formula; symmetry; theory; result
Hf₆Sn₂P; P6̄2m, no. 189; DFT (r2SCAN); "absorption of a small sphere in water (400 to 700 nm) 16 μm²/μm³; absorption of a small sphere in water (700 to 1350 nm) 4.1 μm²/μm³"
Ag₃AsS₄; Pmn2₁, no. 31; r²SCAN shifted to the HSE06 gap; "refractive index at long wavelengths 2.63; electronic permittivity 6.93; refractive index at 589 nm 2.96; birefringence at long wavelengths 0.047; birefringence at 589 nm 0.112; onset of direct absorption at 1 per μm 1.67 eV"
Li2Ti3S6; C2/m; DFT (r2SCAN); volume 17 Å³/atom
BaPd₄In₄; I4/m, no. 87; DFT (r2SCAN); "electrons per atom (filled shells, In 5p) 2.1; band centre from the Fermi level (filled shells, In 5p) -2.93 eV"